Calculated properties

According to r2SCAN+U, Ca₃Co₂O₅ (P3̄m1) has an E_f of -2.41 eV atom⁻¹.
At the DFT-r2SCAN level, PdHfO4 (P2/c) shows an E_f of -2.03 eV atom⁻¹.
At the DFT-r2SCAN level, RbTiCdAs₂ (P4₂22) shows an E_f of -0.69 eV atom⁻¹.
According to DFT-r2SCAN, LiFe2Pd3Al6 (P4mm) has a theoretical band gap E_g of 0.00 eV.
According to r2SCAN+rVV10, GeTeS₄ (P1) has an atomic volume of 26.2 A^3/atom.
According to HSE06 with spin-orbit coupling, ZnGeSb₂ (Pmma) has an E_g (HSE06+SOC) of 0.00 eV and an E_inv (HSE06, negative for inverted bands) of -0.49 eV.
At the DFT-r2SCAN level, NbCrAs₂ (P3̄m1) shows an atomic volume of 17.5 A^3/atom.
At the DFT-r2SCAN level, LiMnC (Pbcm) shows a largest site-resolved magnetic moment of 2.50 Bohr magnetons, a saturation magnetization of 0.00 T, an absolute spin polarisation at the Fermi level of 0.00 % and an energy advantage of parallel spin alignment over the best alternative arrangement of -56 meV per magnetic atom.
According to DFT-r2SCAN, NaCaNbSiO₆ (R3) has an atomic volume of 10.4 A^3/atom.
At the PBEsol+DMFT at 600 K, paramagnetic level, BaMoO₃ (P6₃/mmc) (double counting: following, bands: pbesol, kelvin: 600) shows a paramagnetic DMFT band gap of 0.0 eV, a DMFT mass enhancement of 1.98, a coefficient of the T-linear electronic heat capacity per formula unit in DMFT of 16.1 mJ/(mol K²), a largest long-time local moment (z component, paramagnetic DMFT) of 0.87 Bohr magnetons and a largest equal-time local moment ⟨m_z²⟩^(1/2) from dynamical mean-field theory (DMFT) of 1.82 Bohr magnetons.
At the r2SCAN+U level, AgCrVO₄ (Pma2) (remark: the magnetic order is undecided) shows a net magnetic moment μ of 0.11 Bohr magnetons per atom.
At the r2SCAN+rVV10 level, MoNi₃As₃ (P1) shows an E_f of -0.26 eV atom⁻¹.
According to r2SCAN+rVV10, LiMnAs (P4/nmm) has a K_0 of 58 GPa.
According to DFT-r2SCAN, InIrO (P3̄) has an atomic volume of 14.7 A^3/atom.
According to DFT-r2SCAN, Pt₂Ga₃Si (Pn3̄m) has an E_f of -0.59 eV atom⁻¹.
According to DFT-r2SCAN, Mn₂FeGe(110) (I4̄m2) has a surface energy σ of 1.81 J/m².